Computed values

| formula | symmetry | measured | method | result |
|---|---|---|---|---|
| LiMnSb | P4/nmm, no. 129 | - | r2SCAN meta-GGA | ρ 4.51 g cm⁻³; energy above the convex hull of competing phases -57 meV atom⁻¹; atomization energy per atom 2.95 eV/atom |
| Rb2PtI6 | Fm-3m, no. 225 | - | r2SCAN+rVV10 | ρ 5.33 g cm⁻³; energy above the convex hull of competing phases -55 meV atom⁻¹; atomization energy per atom 2.71 eV/atom |
| ZrCu2Zn | Fm-3m, no. 225 | - | r2SCAN meta-GGA | ρ 8.06 g cm⁻³; energy above the convex hull of competing phases -8 meV atom⁻¹; atomization energy per atom 3.99 eV/atom; density of states at the Fermi level 0.31 per eV per atom |
| Ca2NiCd | Cmcm | - | r2SCAN meta-GGA | ρ 4.00 g cm⁻³; energy above the convex hull of competing phases 61 meV atom⁻¹; atomization energy per atom 2.66 eV/atom; density of states at the Fermi level 0.73 per eV per atom |
| Cs2O | Pbcn, no. 60 | Cs2O (R-3m): density = 4.68 g/cm³, cohesive energy = 2.58 eV per atom (heats of formation) | r2SCAN+rVV10 | ρ 5.12 g cm⁻³; energy above the convex hull of competing phases 52 meV atom⁻¹; atomization energy per atom 2.61 eV/atom |
| NaAsF6 | I4/m, no. 87 | - | r2SCAN meta-GGA | ρ 2.86 g cm⁻³; energy above the convex hull of competing phases 7 meV atom⁻¹; atomization energy per atom 3.73 eV/atom |
| TlBi | Pmma, no. 51 | - | r2SCAN+rVV10 | ρ 10.85 g cm⁻³; energy above the convex hull of competing phases 25 meV atom⁻¹; atomization energy per atom 2.43 eV/atom; density of states at the Fermi level 0.36 per eV per atom |
| Li3PtSi | R3m, no. 160 | - | DFT (PBE) | ρ 5.83 g cm⁻³; energy above the convex hull of competing phases -54 meV atom⁻¹; atomization energy per atom 3.59 eV/atom; density of states at the Fermi level 0.17 per eV per atom |